Calculated properties

Calculations on Pt at the coincidence boundary between Mo (001) and TiN (001) (most stable site, one solute atom per 0.79 nm², matched at 8:9 surface cells, rotated by 45°, TiN strained by -0.7% and -0.7%) with r2SCAN (remark: an idealized interface, with no sites tried inside the TiN) yield a shortest Pt–Ti interatomic distance involving the solute of 2.50 Å, a shortest Pt–Mo interatomic distance involving the solute of 2.69 Å, a shortest Pt–N interatomic distance involving the solute of 3.38 Å, a q<sub>Bader</sub> of the Pt solute of -1.48 e and a volume of the Voronoi polyhedron around the Pt solute of 15.7 Å³.